1. transition state for diffusion of P into the Si/Ti-terminated C54-TiSi2(131) surface, axes a < b < c, 1.4 P atoms/nm², between its most stable site on the surface and that up to 2.15 Å deep: rev-vdW-DF2 (remark: the saddle leads to a state with a displaced host atom) max. host atom displacement 1.24 Å, energy penalty for host lattice deformation 3.59 eV